Simulation summary

* V₆FeIr (Pm3̄), neutral Nᵢ, supercell size: 32 atoms, reference: pure elements: PBEsol formation energy -0.26 eV
* AgCuHgSnS4 (I-4), In substituting for Sn, 1 in 4: PBEsol substitution energy -0.10 eV
* HgZn5S4Te2 (R3), Sb substituting for S (site 1 of 2), 1 in 8: PBEsol calculated widest gap near the Fermi level 0.299 eV, calculated gap between filled and empty levels 0.000 eV
* ε-tantalum(III) nitride (P6̄2m), Bi_Ta (6-fold site), 1 in every 18 substituted: r²SCAN lattice constant a 5.252 Å, lattice constant c 2.955 Å, mean distance from the doped site to its 6 nearest neighbours 2.363 Å, change in volume per atom 3.077 %
* Rh₅CoAl₄, (110) thin film, ≈8 Å thick, Al → Ga substitution at the outermost Al sites: HSE06 density of states within about 0.2 eV of the Fermi level 0.304 states/eV per atom, spin polarisation near the Fermi level 0.05 %, largest spin moment on one atom 2.469 μB
* TaRu₅Al₄ (P4/mmm), neutral Ru_Ta, 40-atom supercell: HISS density of states within about 0.4 eV of the Fermi level 0.438 states/eV per atom
* Ga₂SSeTe (Cm): SevenNet-0+D3(BJ) (machine-learned potential) volume 24.8 Å³/atom
* MgNb₂Ir₃(110) surface (P4/mmm), film 6.2 angstroms in thickness: HSE06 calculated band gap 0.00 eV
* Sc₃RhAl₃Sn₂(101̄0) surface (P6̄2m), film 18.0 angstroms in thickness: HSE06 density of states within about 0.2 eV of the Fermi level 0.272 states/eV per atom
* copper diphosphide (CuP₂) (P2₁/c), (001) facet, film 6.9 angstroms in thickness: PBEsol+D3(BJ) (remark: doubtful) work function 5.24 eV
* NiS₆F₂ (C2/m): r2SCAN+rVV10 calculated widest gap near the Fermi level 1.161 eV, calculated gap between filled and empty levels 1.161 eV
* Cd₂Hg₂STe₃(112̄0) surface (R3m), film 6.7 angstroms in thickness: PBEsol electron affinity 4.23 eV
* ScNiP(001) surface (Pnma), film 10.5 angstroms in thickness: r²SCAN work function 2.89 eV
* YScPt₂(110) surface (Fm3̄m), film 7.1 angstroms in thickness: r²SCAN work function 3.51 eV
* LuTeH (P6̄m2): SevenNet-l3i5 (machine-learned potential) formation energy -1.02 eV/atom
* AuAg₂ (I4/mmm), neutral Ag_Au, 27-atom supercell: r²SCAN density of states within about 0.4 eV of the Fermi level 0.270 states/eV per atom